Simulation summary

| Crystal | Space group | Case | Method | Remark | Substitutional energy [eV] |
|---|---|---|---|---|---|
| gamma-GaSe | No. 160 | Cr at the Ga position (Cr(Ga)) (site 1 of 2), 1 in 14 | rVV10 | - | 1.8 |
| RbZn2BO3Br2 | R32 | Hg substituting for Zn, 1 in 8 | DFT (PBEsol) | - | 2.4 |
| YInZnS₃ | No. 63 | Al at the Zn position (Al(Zn)), 1 in 6 | DFT (PBEsol) | - | 0.6 |
| Nb₄Cu₃ | No. 65 | Pt at the Cu position (Pt(Cu)), 1 in 12 | DFT (PBEsol) | - | -1.4 |
| Ta₂NbWS₈ | No. 156 | Cl at the S position (Cl(S)) (site 4 of 8), 1 in 32 | PET-MAD-S 1.6 (machine-learned potential) | doubtful: it includes the strain energy of another functional's geometry | -0.6 |
| SrCuAs | P63/mmc | Pd substituting for Cu, 1 in 8 | r2SCAN meta-GGA | - | -0.5 |
| Sc5Pt4Ga | P4/mmm | Hg substituting for Ga, 1 in 4 | N12 | doubtful: it includes the strain energy of another functional's geometry | 0.8 |
| Hf₂TiInC | No. 10 | Sc at the Hf position (Sc(Hf)), 1 in 12 | r2SCAN meta-GGA | - | -0.5 |
| LiInPb₂O₆ | No. 146 | Hg at the In position (Hg(In)), 1 in 4 | DFT (PBEsol) | - | 4.5 |
| Ag2CdGeS4 | Pmn21 | Se substituting for S (site 2 of 3), 1 in 16 | DFT (PBEsol) | - | 0.3 |
| Ca₂IrPd₃Ga₄ | No. 21 | Sn at the Ga position (Sn(Ga)) (site 1 of 3), 1 in 12 | DFT (PBEsol) | - | 0.2 |
| TiMo₃Se₃Te₅ | No. 1 | Sb at the Se position (Sb(Se)) (next to 1 Mo and 2 Ti), 1 in 6 | r2SCAN+rVV10 | - | 2.3 |
| Ba₂Ag₃GaAl₄ | No. 21 | Ca at the Ba position (Ca(Ba)), 1 in 6 | r2SCAN meta-GGA | - | 0.0 |
| Ag₇Cu₂In₃ | No. 6 | Sn at the In position (Sn(In)) (12-fold site), 1 in 9 | DFT-LDA | doubtful: it includes the strain energy of another functional's geometry | 0.1 |
| Sc2AsS | R-3m | Mo substituting for Sc, 1 in 14 | DFT (PBEsol) | - | 3.6 |
| Ca₃Ir₂Si₄ | No. 12 | Sr at the Ca position (Sr(Ca)) (8-fold site), 1 in 9 | SG4 | doubtful: it includes the strain energy of another functional's geometry | 0.1 |
| Hf₂Ti₂CN₃ | No. 123 | Si at the C position (Si(C)), 1 in 4 | SCAN | doubtful: it includes the strain energy of another functional's geometry | 4.0 |
| Mn₂RhGa | No. 216 | Ge at the Ga position (Ge(Ga)), 1 in 8 | PET-OMat-S (machine-learned potential) | not the ground state | 0.0 |
| Al₄Zr₂C₅ | No. 166 | Mo at the Zr position (Mo(Zr)), 1 in 6 | r2SCAN meta-GGA | - | 2.4 |
| OsClBr3 | Cc | Fe substituting for Os, 1 in 6 | MACE-MPA-0 (machine-learned potential) | doubtful: it includes the strain energy of another functional's geometry | -1.2 |
| orthorhombic BeSiN₂ | - | Pt at the Be position (Pt(Be)), 1 in 8 | DFT (PBEsol) | - | 7.5 |
| Ga₄NP₂As | No. 8 | O at the P position (O(P)) (site 2 of 2), 1 in 8 | TM | doubtful: it includes the strain energy of another functional's geometry | -1.2 |
| RuAl₂ | No. 70 | Os at the Ru position (Os(Ru)), 1 in 8 | AM05 | doubtful: it includes the strain energy of another functional's geometry | 0.4 |
| YAuAl | No. 62 | Pt at the Au position (Pt(Au)), 1 in 8 | DFT (PBEsol) | - | -0.9 |